the gas-phase reaction Ga(OEt)3 → GaH(OEt)2 + MeCHO by transition-state theory on CCSD(T)//PBE0-D3(BJ) (remark: not checked against measurements) → log10 of the first-order rate coefficient at the high-pressure limit, in s⁻¹, at 200 °C -3.9, log10 of the first-order rate coefficient at the high-pressure limit, in s⁻¹, at 300 °C -0.8, log10 of the first-order rate coefficient at the high-pressure limit, in s⁻¹, at 400 °C 1.4
adsorbed Ni atom (Ni_ad) on free-standing monolayer 1T-HfSe2 by HSE06 → maximum stable defect charge q_max 1 e, most negative thermodynamically stable charge 0.00 e